{"compound": "(11-20)-oriented CaScCu2Ge2 surface", "space_group": "P-3m1, No. 164", "system": "t_film = 8.4 Å", "method": "DFT-LDA", "work function [eV]": 4.1}
{"compound": "MgSc2B6", "space_group": "P6/mmm", "system": "(10-10) surface, 14.0 Å film", "method": "HSEsol", "remark": "doubtful", "work function [eV]": 3.8}
{"compound": "(0 1 0)-oriented NiCu4Al2 surface", "space_group": "Cm, No. 8", "system": "t_film = 5.4 Å", "method": "HSEsol", "work function [eV]": 4.4}
{"compound": "(0 0 1)-oriented Pd8Al surface", "space_group": "I4/mmm, No. 139", "system": "t_film = 7.7 Å", "method": "r2SCAN+D3(BJ)-ATM+SOC", "work function [eV]": 4.9}
{"compound": "(10-10)-oriented Zr3Co2PtAl3 surface", "space_group": "P-62m, No. 189", "system": "t_film = 6.0 Å", "method": "HSE03", "work function [eV]": 3.5}
{"compound": "(11-20)-oriented ordered Hf1.5Zr0.5CSn surface", "space_group": "P3m1, No. 156", "system": "t_film = 5.0 Å", "method": "r²SCAN", "work function [eV]": 3.4}
{"compound": "LaRu2Si2N", "space_group": "I4/mmm", "system": "(100) surface, 10.2 Å film", "method": "GGA-PBEsol", "work function [eV]": 4.3}
{"compound": "(1 0 1)-oriented CsRu2As2 surface", "space_group": "I4/mmm, No. 139", "system": "t_film = 3.9 Å", "method": "HSE", "work function [eV]": 4.3}